Calculated properties

At the DFT (PBEsol) level, Lu2OSeF2 (R-3m) (+1% biaxial strain in the (11-20) plane) (remark: without LO-TO splitting) shows a highest phonon wavenumber at q = 0 (without LO–TO splitting) of 522 cm^-1.